First-principles data

InSn2Sr2 in C2/m
functional: r²SCAN
stiffness matrix element C44: 18.0 GPa
stiffness matrix element C55: 23.6 GPa
stiffness matrix element C66: 14.2 GPa
stiffness matrix element C15: -0.6 GPa
stiffness matrix element C25: 2.8 GPa
stiffness matrix element C35: -0.2 GPa

CoS8Zr4 in C2/m
functional: r²SCAN
stiffness matrix element C44: 55.2 GPa
stiffness matrix element C55: 25.7 GPa
stiffness matrix element C66: 27.4 GPa
stiffness matrix element C15: 1.5 GPa
stiffness matrix element C25: -7.5 GPa
stiffness matrix element C35: 9.9 GPa

La4AsPS2 in P2/m
functional: r2SCAN+rVV10
stiffness matrix element C11: 135 GPa
stiffness matrix element C12: 42.7 GPa
stiffness matrix element C13: 59.1 GPa
stiffness matrix element C22: 140 GPa
stiffness matrix element C23: 60.6 GPa
stiffness matrix element C33: 123 GPa

La4As2O3S6 in Iba2
functional: r²SCAN
stiffness matrix element C11: 77.0 GPa
stiffness matrix element C12: 42.3 GPa
stiffness matrix element C13: 27.1 GPa
stiffness matrix element C22: 59.1 GPa
stiffness matrix element C23: 22.5 GPa
stiffness matrix element C33: 104 GPa

SeTe2 in R3m
functional: r2SCAN+rVV10
stiffness matrix element C11: 68.7 GPa
stiffness matrix element C12: 22.1 GPa
stiffness matrix element C13: 14.2 GPa
stiffness matrix element C33: 32.9 GPa
stiffness matrix element C44: 7.0 GPa
stiffness matrix element C14: -1.5 GPa

HfN6Sc3Zr2 in C2/m
functional: r²SCAN
stiffness matrix element C46: 9.6 GPa

MnCu2Zn in Fm-3m
functional: r²SCAN
stiffness matrix element C11: 136 GPa
stiffness matrix element C12: 118 GPa
stiffness matrix element C44: 97.3 GPa

FeHfP in P-62m
functional: r²SCAN
stiffness matrix element C11: 304 GPa
stiffness matrix element C12: 108 GPa
stiffness matrix element C13: 133 GPa
stiffness matrix element C33: 312 GPa
stiffness matrix element C44: 145 GPa

Hg2Zn2OF6 in Fd-3m
functional: r²SCAN
stiffness matrix element C11: 160 GPa
stiffness matrix element C12: 91.1 GPa
stiffness matrix element C44: 26.6 GPa

Ag2BaCa2 in P21/m
functional: r²SCAN
stiffness matrix element C44: 10.5 GPa
stiffness matrix element C55: 6.5 GPa
stiffness matrix element C66: 15.7 GPa
stiffness matrix element C15: 3.5 GPa
stiffness matrix element C25: -0.8 GPa
stiffness matrix element C35: -2.3 GPa

F6GeSn2 in P-1
functional: r²SCAN
stiffness matrix element C24: 5.0 GPa
stiffness matrix element C25: -2.4 GPa
stiffness matrix element C26: 4.5 GPa
stiffness matrix element C34: -4.6 GPa
stiffness matrix element C35: 0.3 GPa
stiffness matrix element C36: 5.2 GPa

IrNi2Pt2Rh2 in C2/m
functional: r²SCAN
stiffness matrix element C11: 396 GPa
stiffness matrix element C12: 198 GPa
stiffness matrix element C13: 140 GPa
stiffness matrix element C22: 350 GPa
stiffness matrix element C23: 212 GPa
stiffness matrix element C33: 372 GPa

Y6Mg5Al in Cmmm
functional: r²SCAN
stiffness matrix element C11: 101 GPa
stiffness matrix element C12: 2.5 GPa
stiffness matrix element C13: 38.7 GPa
stiffness matrix element C22: 99.9 GPa
stiffness matrix element C23: 38.1 GPa
stiffness matrix element C33: 65.8 GPa

Y2Te5O13 in P-1
functional: r2SCAN+rVV10
stiffness matrix element C24: 4.9 GPa
stiffness matrix element C25: -0.7 GPa
stiffness matrix element C26: -7.2 GPa
stiffness matrix element C34: -5.1 GPa
stiffness matrix element C35: 8.2 GPa
stiffness matrix element C36: 3.6 GPa

AgCs2H3 in C2/c
functional: r²SCAN
stiffness matrix element C11: 17.7 GPa
stiffness matrix element C12: 6.9 GPa
stiffness matrix element C13: 6.7 GPa
stiffness matrix element C22: 17.4 GPa
stiffness matrix element C23: 7.5 GPa
stiffness matrix element C33: 22.6 GPa

HfN6Y5 in C2/m
functional: r²SCAN
stiffness matrix element C44: 140 GPa
stiffness matrix element C55: 141 GPa
stiffness matrix element C66: 138 GPa
stiffness matrix element C15: -2.8 GPa
stiffness matrix element C25: 2.6 GPa
stiffness matrix element C35: -0.6 GPa

Cr2MoO6V in R3
functional: r2SCAN+U
stiffness matrix element C15: -13.3 GPa

Bi2CaMn2 in P21/m
functional: r²SCAN
stiffness matrix element C44: 16.3 GPa
stiffness matrix element C55: 26.0 GPa
stiffness matrix element C66: 9.0 GPa
stiffness matrix element C15: -1.1 GPa
stiffness matrix element C25: -11.3 GPa
stiffness matrix element C35: 7.6 GPa

Pt9SnZn2 in P4/mmm
functional: r²SCAN
stiffness matrix element C11: 303 GPa
stiffness matrix element C12: 199 GPa
stiffness matrix element C13: 193 GPa
stiffness matrix element C33: 295 GPa
stiffness matrix element C44: 88.6 GPa
stiffness matrix element C66: 99.7 GPa

GaPd8Pt2 in C2/m
functional: r²SCAN
stiffness matrix element C44: 78.2 GPa
stiffness matrix element C55: 30.5 GPa
stiffness matrix element C66: 75.5 GPa
stiffness matrix element C15: -13.5 GPa
stiffness matrix element C25: -5.2 GPa
stiffness matrix element C35: 16.8 GPa

D0a Ni3Ta
functional: r²SCAN
stiffness matrix element C44: 92.8 GPa
stiffness matrix element C55: 76.7 GPa
stiffness matrix element C66: 57.1 GPa

Fe4PdRh in F-43m
functional: r²SCAN
stiffness matrix element C11: 260 GPa
stiffness matrix element C12: 151 GPa
stiffness matrix element C44: 103 GPa

O8P2SrV in C2/m
functional: r2SCAN+U
stiffness matrix element C46: -15.0 GPa

barium pyrosulfate (BaS2O7) in P-1
functional: r²SCAN
stiffness matrix element C44: 17.3 GPa
stiffness matrix element C55: 10.2 GPa
stiffness matrix element C66: 3.9 GPa
stiffness matrix element C14: -7.3 GPa
stiffness matrix element C15: -1.0 GPa
stiffness matrix element C16: -1.1 GPa